cubic TiRu2Si (space group Fm-3m) was studied in r²SCAN, where its mean atomic volume equals 13.3 Å³ per atom.